Computed values

1. La3Pd2Zn2Ge4 in Immm: r²SCAN La 5d PDOS per atom integrated over occupied states 2.1, centre of gravity of the occupied La 5d states with respect to the Fermi energy -2.58 eV, La 4f PDOS per atom integrated over occupied states 0.2, centre of gravity of the occupied La 4f states with respect to the Fermi energy -1.65 eV, Pd 4d PDOS per atom integrated over occupied states 9.2, centre of gravity of the occupied Pd 4d states with respect to the Fermi energy -3.37 eV
2. SrCo2Si2 in Cmcm: r²SCAN Co 3d PDOS per atom integrated over occupied states 8.1, centre of gravity of the occupied Co 3d states with respect to the Fermi energy -1.66 eV, Si 3p PDOS per atom integrated over occupied states 3.2, centre of gravity of the occupied Si 3p states with respect to the Fermi energy -3.20 eV
3. Pu2Pt2In in P4/mbm: r²SCAN Pu 6d PDOS per atom integrated over occupied states 2.3, centre of gravity of the occupied Pu 6d states with respect to the Fermi energy -3.20 eV, Pu 5f PDOS per atom integrated over occupied states 5.3, centre of gravity of the occupied Pu 5f states with respect to the Fermi energy -1.05 eV, Pt 5d PDOS per atom integrated over occupied states 8.9, centre of gravity of the occupied Pt 5d states with respect to the Fermi energy -3.60 eV
4. IrTe3 in P21/c: r2SCAN+rVV10 Ir 5d PDOS per atom integrated over occupied states 8.0, barycentre of the filled part of the Ir 5d band referenced to the valence band edge E_v -3.09 eV, Te 5s PDOS per atom integrated over occupied states 1.9, barycentre of the filled part of the Te 5s band referenced to the valence band edge E_v -11.73 eV, Te 5p PDOS per atom integrated over occupied states 4.1, barycentre of the filled part of the Te 5p band referenced to the valence band edge E_v -3.50 eV
5. ScNi4Cu8 in I4/mmm: r²SCAN Sc 3d PDOS per atom integrated over occupied states 1.8, centre of gravity of the occupied Sc 3d states with respect to the Fermi energy -2.70 eV, Ni 3d PDOS per atom integrated over occupied states 9.0, centre of gravity of the occupied Ni 3d states with respect to the Fermi energy -1.75 eV, Cu 3d PDOS per atom integrated over occupied states 9.8, centre of gravity of the occupied Cu 3d states with respect to the Fermi energy -3.10 eV
6. Ta4Nb5W2 in P-1: r²SCAN Ta 5d PDOS per atom integrated over occupied states 4.0, centre of gravity of the occupied Ta 5d states with respect to the Fermi energy -1.82 eV, Nb 4d PDOS per atom integrated over occupied states 4.3, centre of gravity of the occupied Nb 4d states with respect to the Fermi energy -1.74 eV, W 5d PDOS per atom integrated over occupied states 4.9, centre of gravity of the occupied W 5d states with respect to the Fermi energy -2.04 eV
7. LaYPdGa in Amm2: r²SCAN La 5d PDOS per atom integrated over occupied states 2.2, centre of gravity of the occupied La 5d states with respect to the Fermi energy -1.83 eV, La 4f PDOS per atom integrated over occupied states 0.2, centre of gravity of the occupied La 4f states with respect to the Fermi energy -1.64 eV, Y 4d PDOS per atom integrated over occupied states 1.8, centre of gravity of the occupied Y 4d states with respect to the Fermi energy -1.70 eV
8. Zr2Pd3Au2 in C2/m: r²SCAN Zr 4d PDOS per atom integrated over occupied states 3.0, centre of gravity of the occupied Zr 4d states with respect to the Fermi energy -3.11 eV, Pd 4d PDOS per atom integrated over occupied states 9.3, centre of gravity of the occupied Pd 4d states with respect to the Fermi energy -3.54 eV, Au 5d PDOS per atom integrated over occupied states 9.6, centre of gravity of the occupied Au 5d states with respect to the Fermi energy -5.27 eV
9. SrLa2ZrO6 in R3: r²SCAN La 5d PDOS per atom integrated over occupied states 1.2, barycentre of the filled part of the La 5d band referenced to the valence band edge E_v -1.94 eV, La 4f PDOS per atom integrated over occupied states 0.2, barycentre of the filled part of the La 4f band referenced to the valence band edge E_v -1.03 eV, Zr 4d PDOS per atom integrated over occupied states 1.8, barycentre of the filled part of the Zr 4d band referenced to the valence band edge E_v -2.34 eV
10. In6SnBi2 in Amm2: r2SCAN+rVV10 In 5s PDOS per atom integrated over occupied states 1.4, centre of gravity of the occupied In 5s states with respect to the Fermi energy -4.56 eV, In 5p PDOS per atom integrated over occupied states 1.6, Sn 5s PDOS per atom integrated over occupied states 1.4, centre of gravity of the occupied Sn 5s states with respect to the Fermi energy -7.06 eV, Sn 5p PDOS per atom integrated over occupied states 2.6
11. Y3CuGa3 in C2/m: r²SCAN Ga 4p PDOS per atom integrated over occupied states 2.5, centre of gravity of the occupied Ga 4p states with respect to the Fermi energy -1.94 eV
12. WIr2 in Pnma: r²SCAN W 5d PDOS per atom integrated over occupied states 4.9, centre of gravity of the occupied W 5d states with respect to the Fermi energy -3.60 eV, Ir 5d PDOS per atom integrated over occupied states 7.8, centre of gravity of the occupied Ir 5d states with respect to the Fermi energy -3.95 eV
13. HoCo4B4 in P42/nmc: r²SCAN Ho 5d PDOS per atom integrated over occupied states 2.2, centre of gravity of the occupied Ho 5d states with respect to the Fermi energy -3.87 eV, Co 3d PDOS per atom integrated over occupied states 7.8, centre of gravity of the occupied Co 3d states with respect to the Fermi energy -2.46 eV, B 2p PDOS per atom integrated over occupied states 2.6, centre of gravity of the occupied B 2p states with respect to the Fermi energy -4.60 eV
14. Pd4In in C2/m: r²SCAN Pd 4d PDOS per atom integrated over occupied states 9.4, centre of gravity of the occupied Pd 4d states with respect to the Fermi energy -2.44 eV, In 5s PDOS per atom integrated over occupied states 1.1, centre of gravity of the occupied In 5s states with respect to the Fermi energy -6.25 eV, In 5p PDOS per atom integrated over occupied states 1.9, centre of gravity of the occupied In 5p states with respect to the Fermi energy -3.55 eV
15. Ca2Ag12Ga5 in R-3m: r²SCAN Ag 4d PDOS per atom integrated over occupied states 9.8, centre of gravity of the occupied Ag 4d states with respect to the Fermi energy -5.11 eV, Ga 4s PDOS per atom integrated over occupied states 1.3, centre of gravity of the occupied Ga 4s states with respect to the Fermi energy -6.53 eV, Ga 4p PDOS per atom integrated over occupied states 2.6, centre of gravity of the occupied Ga 4p states with respect to the Fermi energy -3.40 eV
16. Sc3Cu2Ga3 in Cmcm: r²SCAN Sc 3d PDOS per atom integrated over occupied states 1.8, centre of gravity of the occupied Sc 3d states with respect to the Fermi energy -1.70 eV, Cu 3d PDOS per atom integrated over occupied states 9.6, centre of gravity of the occupied Cu 3d states with respect to the Fermi energy -3.48 eV, Ga 4s PDOS per atom integrated over occupied states 1.2, centre of gravity of the occupied Ga 4s states with respect to the Fermi energy -6.58 eV
17. WFe2Ni9 in P4/mmm: r²SCAN W 5d PDOS per atom integrated over occupied states 5.1, centre of gravity of the occupied W 5d states with respect to the Fermi energy -4.10 eV, Fe 3d PDOS per atom integrated over occupied states 6.5, centre of gravity of the occupied Fe 3d states with respect to the Fermi energy -3.95 eV, Ni 3d PDOS per atom integrated over occupied states 8.8, centre of gravity of the occupied Ni 3d states with respect to the Fermi energy -2.53 eV
18. BiHfNbO6 in P42nm: r²SCAN Bi 6s PDOS per atom integrated over occupied states 1.8, barycentre of the filled part of the Bi 6s band referenced to the valence band edge E_v -7.92 eV, Bi 6p PDOS per atom integrated over occupied states 1.2, barycentre of the filled part of the Bi 6p band referenced to the valence band edge E_v -4.50 eV, Hf 5d PDOS per atom integrated over occupied states 1.6, barycentre of the filled part of the Hf 5d band referenced to the valence band edge E_v -4.05 eV
19. LaTm3S6 in P21/m: r²SCAN La 5d PDOS per atom integrated over occupied states 1.7, La 4f PDOS per atom integrated over occupied states 0.2, barycentre of the filled part of the La 4f band referenced to the valence band edge E_v -1.72 eV, Tm 5d PDOS per atom integrated over occupied states 1.8, S 3p PDOS per atom integrated over occupied states 4.7, barycentre of the filled part of the S 3p band referenced to the valence band edge E_v -2.23 eV
20. Fr5AmO6 in C2/m: r²SCAN Am 6d PDOS per atom integrated over occupied states 1.7, barycentre of the filled part of the Am 6d band referenced to the valence band edge E_v -3.39 eV, Am 5f PDOS per atom integrated over occupied states 5.7, barycentre of the filled part of the Am 5f band referenced to the valence band edge E_v -2.25 eV, O 2p PDOS per atom integrated over occupied states 4.8, barycentre of the filled part of the O 2p band referenced to the valence band edge E_v -2.20 eV
21. Sc2MgPt4Zn in R-3m: r²SCAN Sc 3d PDOS per atom integrated over occupied states 1.9, centre of gravity of the occupied Sc 3d states with respect to the Fermi energy -3.20 eV, Pt 5d PDOS per atom integrated over occupied states 9.2, centre of gravity of the occupied Pt 5d states with respect to the Fermi energy -3.56 eV, Zn 3d PDOS per atom integrated over occupied states 10, centre of gravity of the occupied Zn 3d states with respect to the Fermi energy -7.40 eV
22. Ba2ReO5(OH) in Cm: r²SCAN H 1s PDOS per atom integrated over occupied states 0.3, barycentre of the filled part of the H 1s band referenced to the valence band edge E_v -5.20 eV
23. MgZr2Sn in P4/mmm: r²SCAN Zr 4d PDOS per atom integrated over occupied states 3.3, centre of gravity of the occupied Zr 4d states with respect to the Fermi energy -1.53 eV, Sn 5s PDOS per atom integrated over occupied states 1.4, centre of gravity of the occupied Sn 5s states with respect to the Fermi energy -8.15 eV, Sn 5p PDOS per atom integrated over occupied states 3.4, centre of gravity of the occupied Sn 5p states with respect to the Fermi energy -2.95 eV
24. Ba2In2As2P in C2/m: r2SCAN+rVV10 Ba 5p PDOS per atom integrated over occupied states 6.0, centre of gravity of the occupied Ba 5p states with respect to the Fermi energy -12.94 eV, In 5s PDOS per atom integrated over occupied states 1.1, centre of gravity of the occupied In 5s states with respect to the Fermi energy -5.84 eV, In 5p PDOS per atom integrated over occupied states 1.9, As 4s PDOS per atom integrated over occupied states 1.7